Calculated properties

Neutral hydrogen at an interstitial site in B₅P₂As₂Sb (#160) (30-atom supercell, elemental reference states) was studied in DFT-PBEsol, where its formation energy equals 1.45 eV.

Within PET-OMat-S (machine-learned potential), a neutral vacancy on the gold sublattice (site 2 of 5) in Ag₃Au₁₂Mn (#123) (32-atom supercell, elemental reference states) is found to have a formation energy of 0.59 eV.